When 2H-stacked MoTe2 (P63/mmc) in which silicon substitutes for 2.08% of the tellurium atoms (impurity density 5.4×10²⁰ cm⁻³) (layered bulk, q = 0 dopants in a periodic supercell, cell fixed at the host r2SCAN+rVV10 lattice, dopant site 3m) is calculated with r2SCAN+rVV10 (remark: not checked against measurements), the average distance from Si to its nearest neighbors is 2.498 angstrom, the minimum nearest-neighbor bond length d_min of Si is 2.442 angstrom, the maximum Si–ligand bond length is 2.668 angstrom, the off-centre displacement of silicon is 0.82 angstrom and the mean NN distance d_NN of the replaced atom (undoped host) is 2.722 angstrom.